La₂Si₂O₇ in non-crystalline form, reaction La-O + HBr → La-Br + H-O of one molecule with one La-O bond, for cleavage of one 2.64 Å bond chosen for its low final-state energy, with attack on La bound to 9 O and the leaving O bridging 3 La at 95° and 138° to the cleaved bond; rev-vdW-DF2 on r2SCAN+rVV10 geometries (remark: the same calculation in r2SCAN+rVV10 missed its lab check on reaction energies; a learned potential made the glass; other bonds change too; the search is unsure in glasses with a metal; the molecule falls apart with no barrier; the attacked bond doesn't fully break); energy change on reaction, starting from the free gas and the gas-free glass (negative when favoured) -1.71 eV
α-cristobalite SiO₂(101) surface with 4.9 single silanol groups per nm², band of the Si-O stretch of OH bonded to Si (mixed with the motion of the slab's own bonds; bend of OH bonded to Si; the higher in wavenumber of 2 such; 4 modes per cell) at the reacting site after the step Zn-O-H* + HfCl4 → Zn-O-HfCl3* + HCl (earlier: ZnMe2 binds at O-H and loses Me as CH4, then H2O replaces the grafted group's Me with OH, releasing CH4), in-plane cell area of 1.6 nm²; r2SCAN+rVV10 (remark: not checked against measurements; the product may have lower forms); surface-normal component of the infrared intensity per cell 140 km/mol
Fe (Im-3m), in shear on (123) along [-1-11], other stresses relaxed; DFT (PBEsol); linear-elastic shear modulus 90 GPa
alpha-Al₂O₃ (R3̄c, #167), scandium at the aluminum position (Sc_Al), charge state -1, 1 unpaired electron; hybrid DFT (HSE06); smallest eigenvalue of the on-site force-constant matrix of Sc 15.6 eV/Å²; on-site force constant of Sc along the intermediate principal axis 22.9 eV/Å²; Sc self-force constant along the stiffest principal axis 25.7 eV/Å²
regular C-C bond with added H and OH near the interface of SiO2 on the polar faces of 4H-SiC (model 4), in the 4H-SiC, 1.1 Å away from interface 1 with SiO₂, Si face (0001); DFT (r2SCAN) (remark: one site in one model; a lower structure may be missing; the passivant doesn't stay bonded at the defect; the defect moves or rebonds away from this site; its depth differs with its charge; not checked against measurements); binding energy (positive if bound) relative to a free H atom and a free OH radical (charge -1 before and after) 5.37 eV
In monomer on monolayer WSe₂; transition-state theory on HSE06//r2SCAN+rVV10 with r2SCAN+rVV10's prefactor (remark: the same calculation in r2SCAN+rVV10 missed its lab check on barriers; only a scale, as the barrier is under 3 kT); hopping rate per path in the easiest direction at 25 °C 7.6e+10 s⁻¹; hopping rate per path in the easiest direction at 100 °C 1.3e+11 s⁻¹; hopping rate per path in the easiest direction at 250 °C 2.3e+11 s⁻¹; hopping rate per path in the easiest direction at 400 °C 3.2e+11 s⁻¹
surface-bound CH₃I on silicon-terminated Mo₅Si₃(110); rev-vdW-DF2 (remark: this method missed its lab check on binding energies); adsorption free energy in the harmonic approximation at 200 °C and 10 Pa 0.24 eV; adsorption free energy in the harmonic approximation at 300 °C and 10 Pa 0.47 eV; adsorption free energy in the harmonic approximation at 400 °C and 10 Pa 0.69 eV
OH⁻-induced splitting of the Si–N bond of the water-solvated silicon nitride cluster SiF₃-NHSi(NH₂)₃, 3 additional explicit H₂O, etchant at 1 mol L⁻¹, associative reaction path; ωB97M-V/C-PCM//B3LYP-D4 (remark: this method missed its lab check); G_rel of the 4th TS (Si–N bond-breaking step, 25 °C, separated reactants as reference) -29.6 kJ/mol; relative free energy of the product complex (PC) at 25 °C, with the sum of the isolated reactants set to zero -92.7 kJ/mol